Q: What does vdW-DF2 give for HfF4 adsorbed on the clean Co(0001) surface (adsorbed as the whole molecule, 1.19 per square nanometre)?
A: The shortest bond from adsorbate Hf to surface Co is 3.08 Å.

Task: estimate the rev-vdW-DF2 result for HfI4 adsorbate on a clean CoSi2(111) substrate ending in a Si/Co/Si trilayer (adsorbed as the whole molecule, 0.91 per square nanometre) (remark: at best metastable, as a reacted form is lower in r2SCAN+rVV10).
Answer: shortest bond from adsorbate Hf to surface Co 2.55 Å